- F-Ge(100) surface (2×1, 1 F on each dimer atom), etch step (*Ge)2GeF2 + HCl(g) → (*Ge)GeClF2 + *GeH (HCl breaking the Ge-Ge back bond; once the site has reacted with 1 F2), computational cell spanning 1.28 nm² in the surface plane: r²SCAN+rVV10 Ge-Cl distance at the transition state (a bond that the reaction forms) 2.35 Å, Ge-H distance at the transition state (a bond that the reaction forms) 1.99 Å, Cl-H distance at the transition state (a bond that the reaction breaks) 1.47 Å, Ge-Ge distance at the transition state (a bond that the reaction breaks) 2.80 Å, lower bound on the transition state's imaginary frequency 626 cm-1